We ran r2SCAN+U on K2Mn3(HPO3)4 (R-3m, rhombohedral) and found that its net magnetic moment μ is 0.00 μ_B/atom.

When Bi2MnScO6 (C2/c) is calculated with Boltzmann equation in r2SCAN, the wave-like tunneling fraction of the lattice thermal conductivity at 300 K calculated with r2SCAN is 21.91 % and the mean relative phonon linewidth at 300 K (r2SCAN) is 3.4 %.